First-principles data

Y3FeAg, (010)-oriented film, ~8 Å thick, indexed on the ordered crystal's axes, outermost Ag replaced by Cu
functional: GGA-PBEsol
mean distance to the nearest neighbour: 2.583 Å
height between the outermost atoms: 5.836 Å
distance from a replaced site to the nearest atom of the rest of the film: 2.809 Å